a calculation of effective masses (r2SCAN on HSE06's structure, without spin-orbit coupling) gives Ta₃Ag₅F₂₀ (Cmm2, no. 35) a conduction-band density of states effective mass of 1.05 m_0, a DOS effective mass m_d* for holes of 4.59 m_0, a mean hole effective mass m_h* of 3.05 m_0, a smallest vertical gap to the next band up among states near the conduction band edge of 0.22 eV, an electron effective mass in the lightest direction of 0.69 m_0 and a largest principal value of the conduction-band effective mass tensor of 8.48 m_0.

a calculation of effective masses (r2SCAN on HSE06's structure, without spin-orbit coupling) predicts that GaLiO₂ (Pmc2₁, no. 26) has a conduction-band density of states effective mass of 0.38 m_0, a DOS effective mass m_d* for holes of 4.49 m_0, a mean hole effective mass m_h* of 2.79 m_0, a smallest vertical gap to the next band up among states near the conduction band edge of 2.99 eV, an electron effective mass in the lightest direction of 0.34 m_0 and a largest principal value of the conduction-band effective mass tensor of 0.44 m_0.

r2SCAN+rVV10, without spin-orbit coupling, at 300 K predicts that PdSrO₃ (Pnma, no. 62) has a conduction-band density of states effective mass of 8.32 m_0 and a DOS effective mass m_d* for holes of 6.91 m_0.

r2SCAN+rVV10 predicts that AlGaAgLiO₄ (Pc, no. 7) has a conduction-band density of states effective mass of 0.40 m_0, a DOS effective mass m_d* for holes of 2.89 m_0, a smallest vertical gap to the next band up among states near the conduction band edge of 3.78 eV, an electron effective mass in the lightest direction of 0.37 m_0, a largest principal value of the conduction-band effective mass tensor of 0.44 m_0 and a magnitude of the exchange splitting of the conduction band edge of 0.00 eV.

a calculation of effective masses (r2SCAN on HSE06's structure, without spin-orbit coupling) predicts that GeTa₈TeO₂₅ (I4̄, no. 82) has a conduction-band density of states effective mass of 3.42 m_0, a DOS effective mass m_d* for holes of 4.66 m_0, a mean hole effective mass m_h* of 4.53 m_0, a smallest vertical gap to the next band up among states near the conduction band edge of 0.93 eV, an electron effective mass in the lightest direction of 0.76 m_0 and a largest principal value of the conduction-band effective mass tensor of 32.97 m_0.

r²SCAN predicts that AlGaO₃ (R3c, no. 161) has a conduction-band density of states effective mass of 0.36 m_0, a DOS effective mass m_d* for holes of 6.98 m_0, a smallest vertical gap to the next band up among states near the conduction band edge of 3.05 eV, an electron effective mass in the lightest direction of 0.35 m_0, a largest principal value of the conduction-band effective mass tensor of 0.38 m_0 and a magnitude of the exchange splitting of the conduction band edge of 0.00 eV.

r²SCAN gives HfBe₄N₄ (I4/m, no. 87) a conduction-band density of states effective mass of 1.99 m_0, a DOS effective mass m_d* for holes of 1.69 m_0, a smallest vertical gap to the next band up among states near the conduction band edge of 2.95 eV, an electron effective mass in the lightest direction of 0.30 m_0, a largest principal value of the conduction-band effective mass tensor of 1.04 m_0 and a magnitude of the exchange splitting of the conduction band edge of 0.00 eV.

r²SCAN predicts that Cd₅MgCa₂BaAsP₅ (P3m1, no. 156) has a conduction-band density of states effective mass of 0.22 m_0, a DOS effective mass m_d* for holes of 0.98 m_0, a smallest vertical gap to the next band up among states near the conduction band edge of 0.05 eV, an electron effective mass in the lightest direction of 0.19 m_0, a largest principal value of the conduction-band effective mass tensor of 0.44 m_0 and a magnitude of the exchange splitting of the conduction band edge of 0.00 eV.

r²SCAN predicts that Zn₂Cd₄Ca₂BaP₆ (C2/m, no. 12) has a conduction-band density of states effective mass of 0.60 m_0, a DOS effective mass m_d* for holes of 0.54 m_0, a smallest vertical gap to the next band up among states near the conduction band edge of 0.09 eV, an electron effective mass in the lightest direction of 0.16 m_0, a largest principal value of the conduction-band effective mass tensor of 4.93 m_0 and a magnitude of the exchange splitting of the conduction band edge of 0.00 eV.

r2SCAN, without spin-orbit coupling, at 300 K predicts that pyrochlore Zr₂Y₂O₇ has a conduction-band density of states effective mass of 0.78 m_0 and a DOS effective mass m_d* for holes of 6.20 m_0.

r2SCAN+rVV10 predicts that SnPbS₂ (Pmc2₁, no. 26) has a conduction-band density of states effective mass of 0.40 m_0, a DOS effective mass m_d* for holes of 0.66 m_0, a smallest vertical gap to the next band up among states near the conduction band edge of 0.69 eV, an electron effective mass in the lightest direction of 0.19 m_0, a largest principal value of the conduction-band effective mass tensor of 0.43 m_0 and a magnitude of the exchange splitting of the conduction band edge of 0.00 eV.

r2SCAN, at 300 K gives SnTe₃O₈ (Ia3̄, no. 206) a conduction-band density of states effective mass of 1.10 m_0 and a DOS effective mass m_d* for holes of 20.34 m_0.

r2SCAN, without spin-orbit coupling, at 300 K gives Se₂S (P2₁/c, no. 14) a conduction-band density of states effective mass of 2.24 m_0 and a DOS effective mass m_d* for holes of 2.50 m_0.

r2SCAN+U, without spin-orbit coupling, at 300 K gives Cu₄Tl₃KO₄ (C2, no. 5) a conduction-band density of states effective mass of 0.46 m_0 and a DOS effective mass m_d* for holes of 5.61 m_0.

r2SCAN+rVV10 gives Hg3Cd5As4Br4 (Pmm2) a conduction-band density of states effective mass of 0.18 m_0, a DOS effective mass m_d* for holes of 2.51 m_0, a smallest vertical gap to the next band up among states near the conduction band edge of 0.92 eV, an electron effective mass in the lightest direction of 0.13 m_0, a largest principal value of the conduction-band effective mass tensor of 0.27 m_0 and a magnitude of the exchange splitting of the conduction band edge of 0.00 eV.

r2SCAN+rVV10 predicts that Mg₂GeS₄ (Fd3̄m, no. 227) has a conduction-band density of states effective mass of 0.17 m_0, a DOS effective mass m_d* for holes of 4.49 m_0, a smallest vertical gap to the next band up among states near the conduction band edge of 0.30 eV, an electron effective mass in the lightest direction of 0.19 m_0, a largest principal value of the conduction-band effective mass tensor of 0.19 m_0 and a magnitude of the exchange splitting of the conduction band edge of 0.00 eV.

r2SCAN+rVV10 predicts that Ba3Sn2O5S2 (I213) has a conduction-band density of states effective mass of 0.39 m_0, a DOS effective mass m_d* for holes of 8.39 m_0, a smallest vertical gap to the next band up among states near the conduction band edge of 1.85 eV, an electron effective mass in the lightest direction of 0.41 m_0, a largest principal value of the conduction-band effective mass tensor of 0.41 m_0 and a magnitude of the exchange splitting of the conduction band edge of 0.00 eV.

r²SCAN gives TiPbSr₂O₆ (P2₁/c, no. 14) a conduction-band density of states effective mass of 0.57 m_0, a DOS effective mass m_d* for holes of 8.76 m_0, a smallest vertical gap to the next band up among states near the conduction band edge of 0.00 eV, an electron effective mass in the lightest direction of 0.46 m_0, a largest principal value of the conduction-band effective mass tensor of 0.53 m_0 and a magnitude of the exchange splitting of the conduction band edge of 0.00 eV.

r²SCAN gives BaCa2Cd6P6 (P-31m) a conduction-band density of states effective mass of 0.14 m_0, a DOS effective mass m_d* for holes of 0.79 m_0, a smallest vertical gap to the next band up among states near the conduction band edge of 0.15 eV, an electron effective mass in the lightest direction of 0.13 m_0, a largest principal value of the conduction-band effective mass tensor of 0.19 m_0 and a magnitude of the exchange splitting of the conduction band edge of 0.00 eV.

r²SCAN predicts that GeTe₃O₈ (Ia3̄, no. 206) has a conduction-band density of states effective mass of 1.24 m_0, a DOS effective mass m_d* for holes of 13.37 m_0, a smallest vertical gap to the next band up among states near the conduction band edge of 0.07 eV, an electron effective mass in the lightest direction of 1.33 m_0, a largest principal value of the conduction-band effective mass tensor of 1.33 m_0 and a magnitude of the exchange splitting of the conduction band edge of 0.00 eV.

r2SCAN+rVV10 gives Zn2InOF5 (Pmn21) a conduction-band density of states effective mass of 0.39 m_0, a DOS effective mass m_d* for holes of 17.31 m_0, a smallest vertical gap to the next band up among states near the conduction band edge of 1.86 eV, an electron effective mass in the lightest direction of 0.39 m_0, a largest principal value of the conduction-band effective mass tensor of 0.41 m_0 and a magnitude of the exchange splitting of the conduction band edge of 0.00 eV.

r2SCAN+rVV10, without spin-orbit coupling, at 300 K gives AlGeSi₂Te (R3̄m, no. 166) a conduction-band density of states effective mass of 1.79 m_0 and a DOS effective mass m_d* for holes of 0.80 m_0.

a calculation of effective masses (r2SCAN on HSE06's structure, without spin-orbit coupling) gives InLi₂PO₂N₂ (Pmn2₁, no. 31) a conduction-band density of states effective mass of 0.43 m_0, a DOS effective mass m_d* for holes of 2.96 m_0, a mean hole effective mass m_h* of 1.68 m_0, a smallest vertical gap to the next band up among states near the conduction band edge of 1.50 eV, an electron effective mass in the lightest direction of 0.26 m_0 and a largest principal value of the conduction-band effective mass tensor of 0.63 m_0.